Simulation summary

Compound & Symmetry & System & Method & Result \\
\hline
FeCo$_4$Ni$_7$ & P$\bar{1}$, triclinic & (100) slab & r²SCAN & surface energy per unit area 2.23 J m⁻² \\
Li4InF7 & P-1 & - & r²SCAN & rigidity modulus 17 GPa; elastic modulus 43 GPa \\
K2Ag2SnSe4 & P2/c & (011) surface & r2SCAN+rVV10 & surface energy per unit area 0.39 J m⁻² \\
Ba$_3$In$_2$O$_6$ & I4/mmm, tetragonal & - & derived from the RPA on the volume (on r2SCAN's orbitals) & theoretical density from the RPA equilibrium volume 6.44 g/cc \\
Ca(SCN)2 & C2/c & - & r²SCAN & crystallographic density D$_x$ 2.14 g/cc; energy relative to competing phases 193 meV per atom; cohesive energy (E$_{coh}$) 5.20 eV/atom \\
TaSe & R$\bar{3}$m, rhombohedral & - & HSE06 with spin-orbit coupling & Δk$_W$ of the Weyl points nearest E$_F$ (HSE06) 0.00 Å⁻¹; log10 conduction-band electron density (cm⁻³, HSE06, T = 300 K) 20.7 \\
InSiS$_3$ & P1, triclinic & (01$\bar{2}$) slab & r²SCAN & surface energy per unit area 0.39 J m⁻² \\
D022 TiAl3 & I4/mmm & - & r²SCAN & average volume per atom 15.7 Å^3/atom \\
LiFeOF$_2$ & C2/c, monoclinic & - & r2SCAN+U & net magnetization 0.00 μB per atom \\
Ba$_2$CuS$_3$ & Cmc2$_1$, orthorhombic & - & r²SCAN & average volume per atom 26.5 Å^3/atom \\
Ni$_2$GeO$_4$ (nickel germanate) & Fd$\bar{3}$m, cubic & gap: HSE06, wavelength: 589, thickness: 500 & r2SCAN+U with independent particles and HSE06's gap, at 589 nm & sub-direct-gap refractive index n(589 nm) 2.03; optical birefringence at λ = 589 nm (provided ħω is below the direct bandgap) 0.007 \\
Cu5S4 & I-42m & (114) surface & r²SCAN & surface energy per unit area 0.54 J m⁻² \\
Sr4Hf3O10 & I4/mmm & - & r²SCAN & average volume per atom 14.5 Å^3/atom \\
Ta$_9$O$_{21}$(PO$_4$) & I$\bar{4}$, tetragonal & - & GW (G0W0 from HSE06) & calculated band gap 5.22 eV \\
Y3Ir4Ge13 & Pm-3n & - & r²SCAN & average volume per atom 18.1 Å^3/atom \\
Mg$_2$Cd$_3$TeS$_4$ & P2$_1$, monoclinic & - & r²SCAN & heat of formation -1.06 eV/atom \\
BaRu$_6$Rh$_6$Si$_6$ & R$\bar{3}$m, rhombohedral & spin-paired calculation & r²SCAN & crystallographic density D$_x$ 8.69 g/cc; cohesive energy (E$_{coh}$) 5.85 eV/atom; N(E$_F$) 0.689 per eV per atom \\
Sr2NiRh2 & Cmce & - & PBEsol & rigidity modulus 29 GPa; elastic modulus 77 GPa \\
KSbTeO6 & P-31c & - & r²SCAN & crystallographic density D$_x$ 4.48 g/cc; energy relative to competing phases -77 meV per atom; cohesive energy (E$_{coh}$) 4.02 eV/atom \\
Sr$_3$Ga$_2$O$_6$ & I4/mmm, tetragonal & - & HSE06 & calculated band gap 2.85 eV \\
NaLiS & P4/nmm, tetragonal & - & r²SCAN & crystallographic density D$_x$ 1.97 g/cc; energy relative to competing phases -10 meV per atom; cohesive energy (E$_{coh}$) 3.27 eV/atom \\
BaSb2Se4 & P21/c & - & r²SCAN & heat of formation -0.94 eV/atom \\
Zn3In2Te6 & R3 & - & HSE06 & calculated E$_g$ (direct) 1.57 eV; calculated band-gap energy (incl. SOC) 1.27 eV \\
BaY2NiO5 & Immm & - & r2SCAN+U & net magnetization 0.00 μB per atom \\